Computed values

Crystal & Space group & Case & Method & Distance from the Sb atom to its nearest neighbour, Se (charge +3) [Å] & Displacement of the Sb atom from the lattice site (charge +3) [Å] & Distance from the Sb atom to its nearest neighbour, Se (charge +2) [Å] & Displacement of the Sb atom from the lattice site (charge +2) [Å] & Distance from the Sb atom to its nearest neighbour, Se (charge +1) [Å] & Displacement of the Sb atom from the lattice site (charge +1) [Å] \\
\hline
ordered Mg0.5Zn0.5Se & P-4m2, tetragonal & Zn-site Sb (SbZn), an ordered alloy & DFT-HSE06 & 2.51 & 0.02 & 2.64 & 0.01 & 2.73 & 0.02 \\